Simulation summary

HSE06 predicts that the lithium copper oxide Li6CuO4 (P42/nmc) has a theoretical energy band gap of 3.27 eV.

r²SCAN gives Mg3InGa12 (P4/mmm) a width of the energy range where the principal components of Re ε differ in sign of 0.00 eV and a mean imaginary dielectric constant ε₂ due to interband transitions at wavelengths of 800 to 2500 nm of 112.

r²SCAN+rVV10 predicts that Cs3KAu2Bi2 intermetallic (Pm) has a hole band mass in a direction inclined at 3° to [100] of 1.2 mₑ, a hole eff. mass (b direction) of 2.4 mₑ and a hole effective mass at 3 degrees from the direction perpendicular to the ab plane of 4.5 mₑ.

r²SCAN gives HoTl (Pm-3m) (remark: metallic, and in good metals electrons carry most of the heat) an electronic thermal conductivity κ_e at 300 K estimated using the Wiedemann-Franz law of 22 W m⁻¹ K⁻¹, a ratio of bulk modulus to shear modulus of 3.21, a P-wave velocity V_P of 2.76 km s⁻¹, a shear sound velocity of 1.30 km s⁻¹, a mean sound velocity v_m of 1.46 km s⁻¹, a Debye temperature θ_D of 146 K and a minimal lattice thermal conductivity (k_min) of 0.34 W m⁻¹ K⁻¹.

r²SCAN gives CaAg2Sb2 (Cmcm) an average Bader charge of Ca of 1.41 e, an average Bader charge of Ag of -0.11 e and an average Bader charge of Sb of -0.60 e.

r²SCAN gives Ta8Nb3W2 intermetallic (P-1) an average Bader volume of Ta of 17.4 Å^3, an average Bader volume of Nb of 17.0 Å^3 and an average Bader volume of W of 19.7 Å^3.

r²SCAN gives Y2PdGa6 intermetallic (P-3m1) an average Bader volume of Y of 16.2 Å^3, an average Bader volume of Pd of 20.4 Å^3 and an average Bader volume of Ga of 18.9 Å^3.

r²SCAN gives Ra2NdCu2NbO8 (P4/mmm) a total magnetic moment without the 4f contribution of 0.00 μB per formula unit.

r²SCAN gives Ba2Mg6Au3 (P-62m) an interband ε_2 at 0.5 eV of 98, an interband ε_2 at 0.75 eV of 60, an interband ε_2 at 1 eV of 39, an interband ε_2 at 1.25 eV of 33, an interband ε_2 at 1.5 eV of 19 and an interband ε_2 at 2 eV of 8.7.

r²SCAN+rVV10 predicts that the rubidium cerium iodide Rb2CeI6 (P21/c) has an average volume per atom of 44.6 A^3/atom.

r²SCAN+rVV10 predicts that the palladium tin selenide PdSnSe4 (C2/m) has a shear modulus of elasticity of 23.6 GPa, an elastic modulus of 60.2 GPa, a Poisson's ratio of 0.27, a crystal density of 6.41 g/cm³, a B of 38.0 GPa and a universal anisotropic index of 2.7.

r²SCAN gives TiNiPdZn (I-4m2) a Ni NQCC (absolute value) of 11.7 MHz, a highest ν_NQR(Ni) of 5.84 MHz, a principal component of the electric field gradient at the palladium site of -3.45 ×10²¹ V/m², a quadrupole asymmetry parameter for palladium of 0.00, a Pd NQCC (absolute value) of 55.1 MHz and a highest ν_NQR(Pd) of 16.5 MHz.

r²SCAN predicts that MgMnAu2 intermetallic (P4/mmm) has a theoretical band-gap energy (incl. SOC) of 0.00 eV.

r²SCAN predicts that the thorium cobalt germanide ThCo2Ge2 (I4/mmm) has a principal component of the electric field gradient at the thorium site of -13.9 ×10²¹ V/m², a quadrupole asymmetry parameter for thorium of 0.00, a Th NQCC (absolute value) of 1042 MHz, a highest ν_NQR(Th) of 313 MHz, a principal component of the electric field gradient at the cobalt site of -3.13 ×10²¹ V/m² and a quadrupole asymmetry parameter for cobalt of 0.00.

r²SCAN predicts that Sc5Ru4Ga intermetallic (P4/mmm) has an intraband plasma frequency of 5.68 eV, a Fermi-surface rms average of v_F of 6.23 ×10⁵ m/s, a bulk resistivity × electron mean free path of 10.1 ×10⁻¹⁶ Ω m², a lowest Drude plasma frequency of 4.61 eV, a largest principal plasma frequency of 6.15 eV and a ρ_0λ along the best axis of 8.60 ×10⁻¹⁶ Ω m².

r²SCAN predicts that AgGa8Al5 (I-4) has an ε_1 at 633 nm of -31 and an imaginary dielectric function ε_2(633 nm) of 41.

r²SCAN+rVV10 predicts that the cesium rhodium sulfide Cs2Rh3S4 (Fmmm) has a ΔH_f of -0.85 eV/atom.

r²SCAN predicts that Y4PS3 (Cmmm) has an elastic stiffness constant C44 of 39.0 GPa, an elastic stiffness constant C55 of 98.9 GPa and an elastic stiffness constant C66 of 37.8 GPa.

r²SCAN predicts that Y4MgPd intermetallic (F-43m) (remark: metallic, and in good metals electrons carry most of the heat) has a ratio of bulk modulus to shear modulus of 2.43, a P-wave velocity V_P of 4.05 km s⁻¹, a shear sound velocity of 2.09 km s⁻¹, a mean sound velocity v_m of 2.34 km s⁻¹, a Debye temperature θ_D of 229 K and a minimal lattice thermal conductivity (k_min) of 0.50 W m⁻¹ K⁻¹.

r²SCAN gives Li2Pd3B (P4332) an average Bader charge of Li of 0.86 e, an average Bader charge of Pd of -0.60 e and an average Bader charge of B of 0.07 e.

r²SCAN predicts that the sodium lithium zinc chloride Na2LiZnCl5 (Cmc21) has a hole mass along the a-axis of 1.0 mₑ.

r²SCAN predicts that the iridium vanadium oxide IrVO5 (C2/c) has a magnitude of the Ir spin magnetic moment with spin-orbit coupling of 0.00 μB.

r²SCAN+rVV10 gives the cesium lithium scandium chloride Cs2LiScCl6 (Fm-3m) a theoretical direct band gap of 4.24 eV.

r²SCAN+rVV10 predicts that the rubidium silver chloride RbAgCl2 (Cmcm) has an electron DOS effective mass of 0.42 mₑ, a 300 K effective density of conduction-band states N_C of 6.7e+18 per cm³, a ΔE to next CB of 1.94 eV, an effective mass (holes) of 1.7 mₑ, a hole density-of-states effective mass of 2.3 mₑ and a N_V (300 K) of 8.7e+19 per cm³.